{"compound": "C16H22STi", "space_group": "No. 2", "method": "r2SCAN+rVV10", "enthalpy of formation [eV/atom]": -0.10}
{"compound": "Cs4H4Te2O10·10H2O", "space_group": "P-1", "method": "r2SCAN", "nearest-neighbour bond length d(H–O) [Å]": 0.97, "nearest-neighbour bond length d(Te–O) [Å]": 1.86, "nearest-neighbour bond length d(Cs–O) [Å]": 2.95}